Computed values

With ωB97X-D3(BJ), we obtain for gaseous IrO2I2⁺ (singlet, rearranged, cation of: diiododioxoiridium) a zero-point vibrational energy of 0.209 eV, an ω_min (harmonic) of 54 cm^-1 and a maximum harmonic vibrational wavenumber of 1124 cm^-1. Calculations on gaseous AlF2Br⁺ (doublet, cation of: bromodifluoroaluminium) with ωB97X-D3(BJ) yield a zero-point vibrational energy of 0.165 eV. With ωB97X-D3(BJ), we obtain for gaseous GaCl3(thf)⁻ (doublet, in loosely held pieces, anion of: trichloro(tetrahydrofuran)gallium) a zero-point vibrational energy of 3.323 eV. With ωB97X-D3(BJ), we obtain for gaseous MnI(CO)5 (name: pentacarbonyliodomanganese) a zero-point vibrational energy of 1.211 eV. Calculations on gaseous ZnHF⁺ (doublet, cation of: fluorohydridozinc) with ωB97X-D3(BJ) yield a zero-point vibrational energy of 0.109 eV. With ωB97X-D3(BJ), we obtain for gaseous GeMe2Cl⁺ (singlet, cation of: chlorodimethylgermanium) a zero-point vibrational energy of 2.033 eV. With ωB97X-D3(BJ), we obtain for gaseous CoF2Cl⁺ (sextet, cation of: chlorodifluorocobalt) (remark: a ground state's spin is unsure) a zero-point vibrational energy of 0.135 eV. Calculations on gaseous HfCpF3⁻ (doublet, anion of: (cyclopentadienyl)trifluorohafnium) with ωB97X-D3(BJ) (remark: the ion is at best metastable) yield a zero-point vibrational energy of 2.420 eV. With ωB97X-D3(BJ), we obtain for gaseous GeCl3(OH)⁻ (doublet, anion of: trichloro(hydroxy)germane) a zero-point vibrational energy of 0.464 eV, an ω_min (harmonic) of 68 cm^-1 and a maximum harmonic vibrational wavenumber of 3865 cm^-1. With ωB97X-D3(BJ), we obtain for gaseous TiF2(NMe2)⁺ (singlet, cation of: (dimethylamido)difluorotitanium) a zero-point vibrational energy of 2.381 eV. With ωB97X-D3(BJ), we obtain for gaseous RhI(CO)2⁻ (doublet, anion of: dicarbonyliodorhodium) a zero-point vibrational energy of 0.425 eV, an ω_min (harmonic) of 22 cm^-1 and a maximum harmonic vibrational wavenumber of 2044 cm^-1. Calculations on gaseous HfH(NMe2)3⁻ (doublet, anion of: tris(dimethylamido)hydridohafnium) with ωB97X-D3(BJ) (remark: more diffuse functions might bind the anion more; the ion is at best metastable) yield a zero-point vibrational energy of 6.742 eV. Calculations on gaseous PF2Br (name: bromodifluorophosphine) with ωB97X-D3(BJ) yield a zero-point vibrational energy of 0.190 eV. Calculations on gaseous GaBrI⁺ (singlet, cation of: bromoiodogallium) with ωB97X-D3(BJ) yield a zero-point vibrational energy of 0.052 eV. With ωB97X-D3(BJ), we obtain for gaseous FeI⁺ (quintet, cation of: iron monoiodide) a zero-point vibrational energy of 0.020 eV and an ω_harm of 329 cm^-1. With ωB97X-D3(BJ), we obtain for gaseous WO2I⁻ (singlet, anion of: iododioxotungsten) a zero-point vibrational energy of 0.165 eV.